Simulation summary

Crystal, Symmetry, Case, Method, Remark, Result
the reaction Si3H8* → SiH3SiH2* + SiH3* on Si-terminated IrSi(011) (axes b < a < c) precovered with 7.6 Si per nm², -, 1.57 nm² cell, harmonic transition-state theory on rev-vdW-DF2, this method missed its lab check on clean surfaces' barriers, "log10 of the forward rate constant in s⁻¹ at 200 °C 5.3; log10 of the forward rate constant in s⁻¹ at 300 °C 6.5; log10 of the forward rate constant in s⁻¹ at 400 °C 7.3; lg(k_rev/s⁻¹) at 300 °C, site-normalised, unit coverages -2.5; common logarithm of the reaction probability per molecule striking the surface from the gas at 300 °C -5.3"
CoSi2, Fm-3m, "O trapped at a vacancy of Si, O next to 1 Si and 2 Co, including the vacancy's formation, O taken from O2 gas, removed Si referred to the pure element", RPBE on rescaled r²SCAN geometries, not checked against measurements, E_sol (no ZPE) 0.94 eV; energy of solution corrected for zero-point vibrations using r2SCAN frequencies 0.98 eV
"indium gallium oxide (amorphous, 1 In per 5 Ga)", -, "Ga atom (bonded to 4 O at 1.80 to 1.89 Å), defect-free, quenched sample 3", r²SCAN, such values missed their lab check; a learned potential made the glass, ⁷¹Ga quadrupolar coupling constant C_Q 17.6 MHz; EFG asymmetry parameter η 0.75
cubic Mo3Al, #223, Ge substituting for Mo (Ge_Mo), r²SCAN, -, Bader charge on Ge -0.70 e; atomic magnetic moment of germanium 0 μB; relaxation volume 1.1 Å3; nearest Ge–Mo separation 2.50 angstrom; nearest Ge–Al separation 2.77 angstrom
O vacancy in the vicinity of the a-SiO2/a-HfO2 interface (model no. 2), -, "0.6 Å into the amorphous SiO2 from interface 1, total charge 0, reaction: the O vacancy + H2 → 2 H on its cations", RPBE + transition-state theory with a kT/h prefactor, one path at one site in one model; the bonds that change differ from those named; not checked against measurements, "log10 of the zero-point-energy-corrected forward reaction frequency in Hz (s⁻¹) at 125 °C -13.5; log10 of the zero-point-energy-corrected forward reaction frequency in Hz (s⁻¹) at 400 °C -2.5; log10 k_−1 (k_−1 in s⁻¹, reverse step, ZPE-corrected) at 125 °C -15.1; log10 k_−1 (k_−1 in s⁻¹, reverse step, ZPE-corrected) at 400 °C -3.4"
Ru thermal ALD on Ru(10-11) with Ru(acac)2(CO)2 as precursor and Si2H6 as co-reactant, -, "doses: 10 Pa for 2 s then 100 Pa for 10 s, with 5 s purges, acac: acetylacetonate", a mean-field microkinetic model on optB88-vdW//rev-vdW-DF2 (worse than guessing on published processes), "this model missed its lab check; the precursor already loosens a ligand as it lands; the model has no sink for the precursor's carbon, so any that stays limits growth; no growth of Ru, with solid SiO2 favoured; that may be false, as this functional puts deposition too far uphill", net Ru loading per cycle at T = 100 °C 0.00 atoms/nm²
α-cristobalite SiO2(101) with 4.9 single silanols per nm², -, "reaction O-SiCl3* + N2H4 → O-SiCl2(NHNH2)* + HCl (co-reactant's ligand exchange; following O-H* + SiCl4 → O-SiCl3* + HCl; the grafted Si is bonded to one O of the surface), 1.63 nm² cell", HSE06-D3(BJ)//r²SCAN+rVV10 with a CCSD(T) cluster correction, r2SCAN+rVV10 missed its lab check on barriers; a lower path may exist, "E_a (from the adsorbed state) 0.97 eV; energy of the activated complex with the isolated reactants taken as zero -0.02 eV; reverse barrier from the adsorbed products 0.33 eV; overall barrier E_b (biggest climb from any state to a downstream state, up to and including desorption) 1.01 eV"
OH-terminated amorphous InGaZnO4 (6.9 OH nm⁻²), -, "band of the symmetric C-H stretch of CH3 bonded to C (2 modes per cell) at the reacting site before the step O-SiH2(NEt2)* + H2O → O-SiH2(OH)* + HNEt2 (earlier: SiH2(NEt2)2 binds at O-H and loses NEt2 as HNEt2), 1.2 nm² cell", GGA-PBEsol, "not checked against measurements; one small patch, and a learned potential made the glass; rough, from few k-points", "infrared intensity per cell, sum of the two in-plane polarizations 20 km/mol"